According to harmonic transition-state theory on rev-vdW-DF2, the reaction Al(Me-amd)(C2H5)* → Al(C2H5)* + Me-amd* on Al-terminated θ-CuAl2(001) (Me-amd: N,N'-dimethylacetamidinate) (remark: this method missed its lab check on barriers; the saddle has no imaginary mode on a rigid slab; DFT didn't follow the whole path) has a log10 of the forward rate constant in s⁻¹ (200 °C) of 4.2, a log10 of the forward rate constant in s⁻¹ (300 °C) of 5.7, a log10 of the forward rate constant in s⁻¹ (400 °C) of 6.8 and a log10 of the backward rate constant in s⁻¹ (300 °C, per site at unit coverages) of 5.9.
According to harmonic transition-state theory on r2SCAN+rVV10//rev-vdW-DF2, the surface reaction CCHCHCHCCHCHC_ads → CHCHCHC_ads + CCHCHC_ads over Rh(111) (remark: the same calculation in rev-vdW-DF2 missed its lab check on barriers; the slab's lower magnetic state isn't used) has a log10 of the forward rate constant in s⁻¹ (200 °C) of -1.3, a log10 of the forward rate constant in s⁻¹ (300 °C) of 1.4, a log10 of the forward rate constant in s⁻¹ (400 °C) of 3.2 and a log10 of the backward rate constant in s⁻¹ (300 °C, per site at unit coverages) of 1.9.
At the harmonic transition-state theory on RPBE//rev-vdW-DF2 level, the surface step CH₂C(CH)CH₂(ads) → CH₂C(CH)CH(ads) + H(ads) on CsCl-structured RuSi(110) with mixed Ru/Si termination shows a log10 of the forward rate constant in s⁻¹ (200 °C) of 2.6, a log10 of the forward rate constant in s⁻¹ (300 °C) of 4.4, a log10 of the forward rate constant in s⁻¹ (400 °C) of 5.6 and a log10 of the backward rate constant in s⁻¹ (300 °C, per site at unit coverages) of 10.0.
According to harmonic transition-state theory on optB88-vdW//rev-vdW-DF2, the reaction Al(EtCp)(CH3)2* → Al(CH3)2* + (EtCp)* on Al-terminated RuAl(100) (remark: the same calculation in rev-vdW-DF2 missed its lab check on barriers) has a log10 of the forward rate constant in s⁻¹ (200 °C) of 7.9, a log10 of the forward rate constant in s⁻¹ (300 °C) of 8.7, a log10 of the forward rate constant in s⁻¹ (400 °C) of 9.2, a log10 of the backward rate constant in s⁻¹ (300 °C, per site at unit coverages) of 9.3 and a log10 of the reaction probability per collision from the gas (300 °C) of 0.0.